Task: estimate the rVV10 result for tetragonal CIN in P4/nmm, No. 129.
Answer: elastic constant C44 4.37 GPa

Q: What does r2SCAN+rVV10 give for orthorhombic V4Co in Fmmm, No. 69 (at a pressure of 12 GPa)?
A: The density of states within about 0.2 eV of the Fermi level is 1.378 states/eV per atom.

Task: estimate the PET-OMat-S (machine-learned potential) result for cubic Ba2PtNiO6 in Fm-3m, No. 225.
Answer: shear modulus (Hill average) 57.67 GPa, Young's modulus (Hill average) 149.0 GPa, Poisson's ratio (Hill average) 0.292, longitudinal speed of sound in a polycrystal 5.083 km/s, transverse speed of sound in a polycrystal 2.756 km/s and elastic Debye temperature 383.0 K

Task: estimate the WC result for tetragonal Sr2Pd4ZnPb3 in P-4m2, No. 115 (remark: doubtful: it includes the strain energy of another functional's geometry).
Answer: energy of formation -0.5 eV per atom

Q: What does PET-MAD-S 1.6 (machine-learned potential) give for monoclinic Fr3YLu2S6 in C2/m, No. 12?
A: The volume is 29 Å³ per atom.

Task: estimate the SevenNet-0 (machine-learned potential) result for rhombohedral RbPrTe2 in R-3m, No. 166.
Answer: elastic constant C44 9.52 GPa, Poisson's ratio (Hill average) 0.298, longitudinal speed of sound in a polycrystal 2.663 km/s, transverse speed of sound in a polycrystal 1.429 km/s and elastic Debye temperature 137.9 K

Task: estimate the PBEsol+DMFT result for delta′-Ti2N in I41/amd, No. 141.
Answer: largest lasting moment of a d shell in the paramagnet 0.080 μB, largest instantaneous moment of a d shell 1.557 μB and mass enhancement of the quasiparticles 1.201

Q: What does MACE-MPA-0 (machine-learned potential) give for cubic NaZnPbSb in F-43m, No. 216?
A: The energy of formation is 0.0 eV per atom.

Q: What does DFT-HSE06 give for cubic perovskite AgZnF3?
A: The theoretical band gap is 3.7 eV.

Task: estimate the DFT-HSE06 result for orthorhombic Co3Pt5 in Pmm2, No. 25 (remark: doubtful: the cell isn't fully relaxed).
Answer: energy of formation -0.3 eV per atom

Task: estimate the rev-vdW-DF2 result for trigonal Al3B3N4As2 in P3m1, No. 156 (at the lattice parameters of Al3B3N4P2) (remark: doubtful: the average over energy may be far from the value at the Fermi level itself, and can even change the other way).
Answer: density of states within about 0.4 eV of the Fermi level 0.091 states/eV per atom

Q: What does DFT-r2SCAN give for orthorhombic MgSiN2 (at a pressure of 2 GPa)?
A: The hole mass (harmonic mean over directions) is 1.408 m_e and the median energy of the optical transitions is 9.965 eV.